Computed values

Q: What does r2SCAN give for Si on the Al sublattice at the Σ5 (210)[001] symmetric tilt GB of Cu3Au-type Al$_3$Sc (solute on the Al site 1.3 Å away from the interface plane, boundary area of 1.12 nm² per solute atom) (remark: not checked against measurements)?
A: The segregation energy from a substitutional site in bulk Al3Sc (negative if bound) is -0.44 eV.